Crystal	Symmetry	System	Theory	Remark	Result
Cu5AuZn7	Imm2	-	DFT-r2SCAN	-	Au-site Vzz 4.22 ×10²¹ V/m²; (Vxx − Vyy)/Vzz at the Au site 0.04; magnitude of e²qQ/h at the Au site 55.8 MHz; highest Au NQR frequency 27.9 MHz
P-3m1 SrZn2As2(0001) on Pnma BiF3(100)	-	-	r2SCAN+rVV10 with HSE06 band edges	this method missed its lab check	Ec(film) - Ec(substrate) -0.02 eV
Be2(BO3)F	R-3c	at 300 kelvin	DFT-r2SCAN	-	% of heat-carrying phonon scattering from 4ph processes 15; percentage of lattice thermal conductivity from wave-like tunnelling 4
ordered Cd0.2Zn0.8Se	R3m	holes in the valence band	HSE06 + spin-orbit coupling	-	highest power factor normalised by the relaxation time at 900 K 18 ×10¹⁰ W/(m K² s)